DFT results

trigonal In3Ga5N8 (P3m1, trigonal) by RPBE => calculated direct band gap 0.270 eV